{"formula": "TiBi2FeO6", "sg": "#148", "xc": "PET-OMat-S (machine-learned potential)", "VRH shear modulus G [GPa]": 41.83, "E_Hill [GPa]": 110.1, "elastic stiffness c11 [GPa]": 170.8, "elastic stiffness c12 [GPa]": 100.7, "elastic stiffness c13 [GPa]": 52.11, "elastic stiffness c33 [GPa]": 157.1}
{"formula": "MgB2SiN4", "sg": "#121", "xc": "PBEsol", "average volume per atom [Å^3/atom]": 8}
{"formula": "In2CuTiS4", "sg": "#38", "case": "in the unit cell of In2CuMnS4", "xc": "PBEsol+DMFT", "largest local d moment surviving at long times in the paramagnet [μB]": 0.502, "largest unscreened (instantaneous) d-shell local moment [μB]": 1.579, "QP mass enhancement": 1.365}
{"formula": "C10H9IN2O", "sg": "#2", "xc": "HSE06+D3", "average volume per atom [Å^3/atom]": 11}
{"formula": "Ca4Cd2As2BiSb", "sg": "#8", "xc": "r²SCAN", "harmonic mean of the directional hole effective masses [mₑ]": 0.369}
{"formula": "Hf2O", "sg": "#164", "xc": "r²SCAN", "bulk modulus B [GPa]": 193}
{"formula": "CuZn2AlTe4", "sg": "Ama2", "xc": "PBEsol", "electron effective mass m* [mₑ]": 0.12}
{"formula": "Ir3Co4", "sg": "#160", "xc": "PBEsol", "average volume per atom [Å^3/atom]": 12}
{"formula": "In4NPAs2", "sg": "#156", "case": "at a pressure of 2 GPa", "xc": "LDA", "electronic DOS in a window of about ±0.2 eV centered on the Fermi energy [states/eV per atom]": 0.097}
{"formula": "barium hexafluorostannate", "sg": "#225", "case": "biaxially strained by +1.6% in the (111) plane", "xc": "LDA", "remark": "doubtful", "harmonic mean of the directional hole effective masses [mₑ]": 9.230}
{"formula": "orthorhombic caesium lead bromide", "sg": "#62", "case": "-0.8% [010] uniaxial strain", "xc": "MGGAC", "optical absorption threshold at 10 per micron [eV]": 4.587, "optical reflectivity at a wavelength of 589 nm [%]": 10.62, "real refractive index (589 nm)": 1.967, "extinction coefficient κ (λ = 589 nm)": 0.000, "real refractive index (193 nm)": 1.839, "extinction coefficient κ (λ = 193 nm)": 1.336}
{"formula": "iron difluoride", "sg": "#139", "xc": "PBEsol", "net magnetic moment μ [μ_B/atom]": 0.0, "experiment": "FeF2 (amorphous): saturation moment per atom 1.3 μB (film, approximate; saturated at high field, below 21 K, magnetization)"}
{"formula": "IAtCl2", "sg": "#2", "case": "at a pressure of 1.5 GPa", "xc": "HSE06+D3", "maximum distance from I to its first-shell neighbors [Å]": 2.531, "dilatation ΔV/V [%]": -15.61}
{"formula": "Nb2Rh2GaBi", "sg": "I-42d", "xc": "LDA", "remark": "doubtful", "electron effective mass m* [mₑ]": 0.20}
{"formula": "ZrIrCuIn", "sg": "#216", "xc": "PET-OMat-S (machine-learned potential)", "average volume per atom [Å^3/atom]": 17}
{"formula": "Zr3GeN", "sg": "#63", "xc": "r²SCAN", "E_form [eV/atom]": -1.3}
{"formula": "C3S8", "sg": "P-1", "xc": "GAM", "electron effective mass m* [mₑ]": 2.28}
{"formula": "ScTa2Ga4", "sg": "#139", "case": "biaxially strained by -1.5% in the (001) plane", "xc": "HSE06", "average volume per atom [Å^3/atom]": 17}
{"formula": "InSbSe4", "sg": "#10", "xc": "LDA", "electronic DOS in a window of about ±0.4 eV centered on the Fermi energy [states/eV per atom]": 0.572}
{"formula": "GaIn3N2Sb2", "sg": "#6", "case": "uniaxial ε_[001] = +2.4%, ε_⊥ = 0", "xc": "r²SCAN", "calculated energy gap [eV]": 0.0}
{"formula": "NaCu2VTe4", "sg": "#111", "xc": "HSE06", "calculated energy gap [eV]": 1.2}
{"formula": "Mg4Cd4Te3SSe4", "sg": "#1", "case": "in the unit cell of Mg4Pb4Te3SSe4", "xc": "HSE06", "calculated energy gap [eV]": 1.6}
{"formula": "CrPt5P", "sg": "P4/mmm", "case": "spins alternating (100) planes", "xc": "PBEsol", "density ρ [g/cm³]": 16.93, "mean nearest-neighbour distance [Å]": 2.523}
{"formula": "hexagonal yttrium(III) oxide", "sg": "#164", "xc": "SevenNet-0 (machine-learned potential)", "bulk modulus B [GPa]": 141, "experiment": "Y2O3 (Ia-3): bulk modulus 145 GPa"}